Simulation summary

## monoclinic V9Ir [C2/m, No. 12]
PBEsol results
B0: 222 GPa

## monoclinic Ag2MnCr2S6 [C2/m, No. 12]
WC results
net magnetic moment μ: 0.82 μB/atom

## rhombohedral LaPt4CuGa2 [R-3m, No. 166], (11-20) slab, 10.6 Å thick layer
r2SCAN results
N(E) within ~0.2 eV of EF: 0.409 states/eV per atom

## tetragonal HfPd2Si2 [I4/mmm, No. 139], (100) slab, 5.8 Å thick layer
HSE06 results
calculated VBM–CBM gap: 0.00 eV